Relaxed structures from a DFT study of these cases:
- atomic N on the Co/Si-terminated CoSi(100) surface; 1.3 N atoms/nm²
- subsurface interstitial N under the Co/Si-terminated CoSi(100) surface; 1.3 N atoms/nm²
- inward diffusion of N at the Co/Si-terminated CoSi(100) surface; 1.3 N atoms/nm²
- outward diffusion of N at the Co/Si-terminated CoSi(100) surface; 1.3 N atoms/nm²
- the transition state for diffusion of N into the Co/Si-terminated CoSi(100) surface; 1.3 N atoms/nm²

They can include metastable forms, forms that only their symmetry keeps from distorting, and reference structures, such as a clean host or a free molecule. Many lattices were held, and may come from another functional. Learned potentials proposed many of the starting structures, and made any amorphous part.

A slab (40 Co, 1 N and 40 Si atoms), relaxed in rev-vdW-DF2 with the first 24 atoms held:
81
Lattice="8.833 0 0 0 8.833 0 0 0 23.3" pbc="T T F"
Co 3.776 1.568 5.5
Co 8.193 1.568 5.5
Co 3.776 5.985 5.5
Co 8.193 5.985 5.5
Si 2.903 3.722 5.555
Si 7.319 3.722 5.555
Si 2.903 8.139 5.555
Si 7.319 8.139 5.555
Si 1.514 1.514 6.374
Si 5.93 1.514 6.374
Co 0.64 3.776 6.428
Co 5.056 3.776 6.428
Si 1.514 5.93 6.374
Si 5.93 5.93 6.374
Co 0.64 8.193 6.428
Co 5.056 8.193 6.428
Co 2.848 2.848 7.708
Co 7.265 2.848 7.708
Co 2.848 7.265 7.708
Co 7.265 7.265 7.708
Si 3.722 0.695 7.763
Si 8.139 0.695 7.763
Si 3.722 5.111 7.763
Si 8.139 5.111 7.763
Si 0.69 2.869 8.527
Co 1.572 0.623 8.636
Co 5.995 0.629 8.637
Si 5.108 2.89 8.567
Co 1.577 5.076 8.619
Co 5.981 5.061 8.632
Si 0.673 7.315 8.575
Si 5.102 7.314 8.57
Co 3.787 1.54 9.929
Co 8.185 1.564 9.936
Si 2.95 3.702 9.938
Co 3.769 5.983 9.925
Si 7.292 3.707 9.961
Co 8.17 5.948 9.972
Si 2.897 8.138 9.989
Si 7.312 8.137 9.992
Co 0.762 3.779 10.636
Si 1.511 1.514 10.794
Si 5.915 1.492 10.805
Co 5.049 3.77 10.843
Si 5.897 5.931 10.808
Si 1.517 5.97 10.761
Co 0.626 8.196 10.857
Co 5.047 8.178 10.854
Co 2.863 2.829 12.129
Co 2.808 7.255 12.145
Si 3.713 0.666 12.234
Co 7.161 2.799 12.153
Si 3.704 5.09 12.211
Si 8.001 5.22 12.219
Co 7.213 7.316 12.163
Si 8.131 0.692 12.266
N 0.067 3.741 12.334
Co 1.548 5.024 13.01
Si 0.666 7.288 13.04
Si 5.064 7.325 13.039
Co 1.557 0.622 13.058
Co 5.954 0.653 13.076
Si 5.061 2.903 13.059
Co 5.936 5.07 13.07
Si 0.947 2.722 13.413
Co 3.686 5.984 14.336
Co 8.096 1.519 14.444
Co 3.668 1.579 14.376
Co 8.095 5.976 14.38
Si 2.849 8.149 14.602
Si 7.271 8.132 14.581
Si 7.28 3.721 14.66
Si 2.87 3.785 14.687
Si 5.829 1.597 15.234
Co 5.064 3.797 15.176
Si 1.434 5.951 15.245
Si 5.839 6.003 15.232
Co 0.637 8.119 15.18
Co 5.054 8.207 15.155
Co 0.677 3.736 15.344
Si 1.416 1.43 15.47

A slab (40 Co, 1 N and 40 Si atoms), relaxed in rev-vdW-DF2 with the first 24 atoms held:
81
Lattice="8.833 0 0 0 8.833 0 0 0 23.3" pbc="T T F"
Co 3.776 1.568 5.5
Co 8.193 1.568 5.5
Co 3.776 5.985 5.5
Co 8.193 5.985 5.5
Si 2.903 3.722 5.555
Si 7.319 3.722 5.555
Si 2.903 8.139 5.555
Si 7.319 8.139 5.555
Si 1.514 1.514 6.374
Si 5.93 1.514 6.374
Co 0.64 3.776 6.428
Co 5.056 3.776 6.428
Si 1.514 5.93 6.374
Si 5.93 5.93 6.374
Co 0.64 8.193 6.428
Co 5.056 8.193 6.428
Co 2.848 2.848 7.708
Co 7.265 2.848 7.708
Co 2.848 7.265 7.708
Co 7.265 7.265 7.708
Si 3.722 0.695 7.763
Si 8.139 0.695 7.763
Si 3.722 5.111 7.763
Si 8.139 5.111 7.763
Co 1.569 0.619 8.633
Co 5.996 0.632 8.639
Si 0.688 2.884 8.56
Si 5.104 2.893 8.558
Co 1.574 5.051 8.626
Co 5.996 5.056 8.635
Si 0.683 7.306 8.572
Si 5.105 7.321 8.563
Co 3.785 1.546 9.911
Co 8.193 1.546 9.935
Si 7.314 3.686 9.946
Co 3.778 5.988 9.905
Co 8.187 5.974 9.947
Si 2.913 3.712 9.954
Si 2.89 8.126 9.988
Si 7.318 8.134 9.992
Si 1.511 1.48 10.777
Si 5.923 1.507 10.799
Co 0.641 3.764 10.814
Co 5.071 3.764 10.815
Si 1.533 5.912 10.773
Si 5.913 5.956 10.784
Co 5.04 8.184 10.847
Co 0.63 8.155 10.896
Co 2.864 2.809 12.051
Co 7.234 2.863 12.141
Si 7.969 5.049 12.102
Si 3.813 5.14 12.15
Si 3.711 0.663 12.205
Si 8.109 0.69 12.232
Co 2.811 7.267 12.157
Co 7.211 7.302 12.153
Si 0.716 2.87 12.916
Co 1.804 4.954 12.932
Co 1.559 0.672 13.028
Co 5.942 0.676 13.042
Si 5.072 2.882 13.011
Co 5.925 5.05 13.073
Si 0.656 7.333 13.102
Si 5.112 7.29 13.052
N 0.117 5.545 13.506
Co 3.66 1.573 14.334
Co 8.166 1.719 14.339
Co 3.643 6.01 14.365
Si 2.803 3.728 14.556
Co 7.692 6.321 14.65
Si 2.897 8.167 14.574
Si 7.121 3.75 14.714
Si 7.305 8.499 14.676
Co 0.519 4.164 14.853
Co 0.677 8.278 15.148
Si 1.449 1.673 15.177
Co 4.935 3.672 15.186
Co 5.143 8.06 15.165
Si 5.793 1.557 15.261
Si 5.622 5.791 15.403
Si 1.518 6.187 15.503
